oxygen vacancy near the interface between Al2O3 and In-terminated InP(001), 0.1 Å into the amorphous Al2O3 from interface 1, the upper cation-terminated (001) face of InP against Al2O3, at a site bonded to 1 Al + 2 In
functional: HISS
remark: one site in one model; includes a wider rearrangement of the stack; not converged with the cell's size; a charge may be bound only by the small cell; the same calculation in HSE06 missed its lab check
effective correlation energy U (charge 0): 1.64 eV